Within ωB97M-V//ωB97X-D3(BJ), gaseous SnH2(hmds) (name: (bis(trimethylsilyl)amido)dihydridotin) (remark: not checked against measurements) is found to have an adiabatic ionization energy (AIE) of 6.49 eV.
Within DFT (r2SCAN), an ordered alloy with Al on 1 of 16 Ru sites in Ru [P63/mmc] (neutral Ru15Al cell of symmetry P-6m2, in tension along [0001], other stresses relaxed) (remark: run without spin, though a magnetic state lies lower at the highest stress) is found to have a transverse strain ε_[2-1-10] under an applied tensile strain of 1% of -0.2 %, a transverse strain ε_[2-1-10] under an applied tensile strain of 2.5% of -0.6 %, a transverse strain ε_[2-1-10] under an applied tensile strain of 5% of -1.1 %, a transverse strain ε_[2-1-10] under an applied tensile strain of 7.5% of -1.5 %, a transverse strain ε_[2-1-10] under an applied tensile strain of 10% of -2.0 % and a transverse strain ε_[2-1-10] under an applied tensile strain of 12.5% of -2.4 %.
Within r2SCAN ΔSCF on r2SCAN+rVV10 geometries, a C atom (in CF; bonded to F, and to O and Al of the surface) of reacted CF2 (split into CF (on Al and O) and F (on Al)) on clean a-Al2O3 slab (coverage 0.90 per nm²) (remark: its lab check passed, but had no case like this; one small patch, and a learned potential made the glass; other products may be lower; less sure, as electrons probably drifted into a level that the hole pulls down) is found to have a binding energy E_b of the carbon 1s level with respect to the vacuum level of the surface without adsorbates (calibrated to one measured line) of 295.16 eV.
An N atom (bonded to 2 C and Zr; one of 3 alike) of intact adsorbed Zr(NMe2)4 on α-cristobalite SiO2(101) with 4.9 F per nm² (coverage 0.61 per nm²) was studied in PBEsol ΔSCF on r2SCAN+rVV10 geometries (remark: its lab check passed, but had no case like this; at best metastable, as a reacted form is lower), where its binding energy E_b of the nitrogen 1s level with respect to the vacuum level of the surface without adsorbates (calibrated to one measured line) equals 403.68 eV.
Within DD-PBE0 on HSE06 geometries, Au on Zr's site in monoclinic ZrO2 [P21/c] (charge +2, spin 1/2, about C1 symmetry, nucleus: Au with 6 O at 1.96 to 2.07 Å, part of the defect, 2.89 Å from the atom with the most spin) is found to have a Voronoi spin population of the atom of -0.003 electrons.
the wet-etch reaction in which aqueous NH2O⁻ breaks the Ge-Ge bond of germanium modeled as a GeH(GeH3)2-GeH3 cluster (3 further explicit waters, etchant at 1 mol/L, direct path with no adduct) was studied in B3LYP-D4/C-PCM (remark: this method missed its lab check; ωB97M-V's barriers for Ge and SiGe are far above those from measured etch rates), where its free energy rise between the two structures that determine the ωB97M-V barrier (25 °C) equals 128.1 kJ mol⁻¹.
Within optB88-vdW//rev-vdW-DF2, the dissociation of adsorbed CH3CH(CH3)OH into adsorbed CH3CH(CH3)O and H on Mo(110) with 2.3 preadsorbed Cp ligands per nm² (1.75 nm² cell) (remark: the same calculation in rev-vdW-DF2 missed its lab check on clean surfaces' barriers; any barrier to entering the layer is left out) is found to have an apparent activation energy relative to the gas-phase reactant of -0.65 eV.
The ligand transfer F* + Al(C2H5)3 → C2H5* + AlF(C2H5)2, which hands C2H5 to a top Sc atom (originally bonded to 5 F) on ScF3(100) at its fivefold site (1.62 nm² cell) was studied in HSE06-D3(BJ)//r2SCAN+rVV10 (remark: not checked against measurements; the product has a lower form), where its reaction energy from the separated reactants to the separated products equals 1.22 eV and its reaction energy of the product desorption step equals 2.17 eV.